DFT results

At the DD-RSH-CAM level, interstitial Ag in alpha-Al2O3 (R-3c) (remark: a lower state may be missing; the guest may have taken a host atom's site; the carriers may be the host's own; less sure for a partly filled d or f shell; the host's gap may be too wide; this method missed its lab check) shows a (3+/2+) triple donor level above the valence band of 2.48 eV, a (3+/2+) triple donor level below the conduction band of 7.50 eV, a (2+/+) double donor level above the valence band of 3.56 eV, a (2+/+) double donor level below the conduction band of 6.42 eV, a (+/-) transition level above the valence band of 8.31 eV and a (+/-) transition level below the conduction band of 1.67 eV. According to ωB97M-V//r2SCAN+rVV10, the reaction O-H* + Ru(chd)(CO)3 → O-Ru(CO)3(chd·H)* (Ru(chd)(CO)3 = tricarbonyl(1,3-cyclohexadiene)ruthenium) at a full inhibitor layer of bis(dimethylamino)dimethylsilane (bound by SiMe2(NMe2)2 + H* → SiC4H12N* + C2H7N; 0.7 per nm²) on methylated amorphous SiO$_2$ with 2.8 Si-CH$_3$/nm² and 1.4 OH/nm² (model of SiOCH) (cell footprint 1.45 nm²) (remark: not checked against measurements; from a constrained structure, not a true saddle; one patch of a glass that a learned potential made; the slab may have a lower form) has a saddle-point energy relative to the isolated reactants of 2.69 eV, an E$_{TS}$ − E$_{IS}$, with the adsorbed state as initial state (IS) of 3.38 eV and a TS energy on the inhibited surface relative to that on the uninhibited surface, each at its best site of 2.13 eV.